Computed values

| Formula | Space group | Case | Method | Remark | Result |
|---|---|---|---|---|---|
| NbSi2 | P6222 | Sc migration by the vacancy mechanism, on Nb's site, paired with a vacancy of Nb, rich limits set by the pure elements or spontaneous vacancies, ignoring other compounds | r²SCAN | this method missed its lab check; an upper bound; diffusion in real samples may be far faster | activation energy of diffusion with equilibrium vacancies, Nb-rich 8.58 eV; activation energy of diffusion with equilibrium vacancies, Si-rich 6.98 eV |
| NbAl₃ intermetallic | I4/mmm, no. 139 | Ca diffusion via vacancies, Al-substitutional, in a pair with V_Al, rich limits at Δμ_i = 0 or zero vacancy formation energy, whichever is reached first, without other compounds | r²SCAN | this method missed its lab check; diffusion in real samples may be far faster | activation energy of diffusion with equilibrium vacancies, Nb-rich 3.30 eV; activation energy of diffusion with equilibrium vacancies, Al-rich 3.94 eV |
| C2 Si1 Ti3 | P6₃/mmc, no. 194 | Na diffusion via vacancies, Si-site substitutional–vacancy pair, vacancy also on the Si site | PBEsol on r2SCAN geometries | the same calculation in r2SCAN missed its lab check; diffusion in real samples may be far faster | Q with thermal equilibrium vacancies (relative to bulk Si) 3.45 eV |
| Mo₃Si (molybdenum silicide) | Pm3̄n, no. 223 | K diffusion via vacancies, Mo-substitutional, in a pair with V_Mo, rich limits at Δμ_i = 0 or zero vacancy formation energy, whichever is reached first, without other compounds | PBEsol on r2SCAN geometries | the same calculation in r2SCAN missed its lab check; diffusion in real samples may be far faster | activation energy of diffusion with equilibrium vacancies, Mo-rich 4.42 eV; activation energy of diffusion with equilibrium vacancies, Si-rich 3.93 eV |
| ScAl | Pm-3m | K migration by the vacancy mechanism, on Sc's site, paired with a vacancy of Sc, rich limits set by the pure elements or spontaneous vacancies, ignoring other compounds | RPBE on r2SCAN geometries | the same calculation in r2SCAN missed its lab check; the whole cell distorts, so it may depend on the cell's size; may not be converged with the cell's size; an upper bound; diffusion in real samples may be far faster | activation energy of diffusion with equilibrium vacancies, Sc-rich 2.53 eV; activation energy of diffusion with equilibrium vacancies, Al-rich 1.67 eV |
| RuAl intermetallic | Pm3̄m, no. 221 | Sb diffusion via vacancies, Al-substitutional, in a pair with V_Al, rich limits at Δμ_i = 0 or zero vacancy formation energy, whichever is reached first, without other compounds | r²SCAN | this method missed its lab check; a structure wasn't relaxed in its final electronic state; the vacancy wasn't relaxed in its final electronic state; diffusion in real samples may be far faster | activation energy of diffusion with equilibrium vacancies, Ru-rich 5.68 eV; activation energy of diffusion with equilibrium vacancies, Al-rich 7.10 eV |
| Mo₃Al intermetallic | Pm3̄n, no. 223 | Zr diffusion via vacancies, Mo-substitutional, in a pair with V_Mo, rich limits at Δμ_i = 0 or zero vacancy formation energy, whichever is reached first, without other compounds | optB86b-vdW on r2SCAN geometries | the same calculation in r2SCAN missed its lab check; an upper bound; diffusion in real samples may be far faster | activation energy of diffusion with equilibrium vacancies, Mo-rich 6.38 eV; activation energy of diffusion with equilibrium vacancies, Al-rich 6.07 eV |
| NbC (niobium carbide) | Fm3̄m, no. 225 | Pd diffusion via vacancies, Nb-substitutional, in a pair with V_Nb, rich limits at Δμ_i = 0 or zero vacancy formation energy, whichever is reached first, without other compounds | optB86b-vdW on r2SCAN geometries | the same calculation in r2SCAN missed its lab check; diffusion in real samples may be far faster | activation energy of diffusion with equilibrium vacancies, Nb-rich 7.52 eV; activation energy of diffusion with equilibrium vacancies, C-rich 7.39 eV |
| ZrC | Fm-3m | In migration by the vacancy mechanism, on Zr's site, paired with a vacancy of Zr, rich limits set by the pure elements or spontaneous vacancies, ignoring other compounds | r²SCAN | this method missed its lab check; a lower path may be missing; diffusion in real samples may be far faster | activation energy of diffusion with equilibrium vacancies, Zr-rich 9.93 eV; activation energy of diffusion with equilibrium vacancies, C-rich 8.79 eV |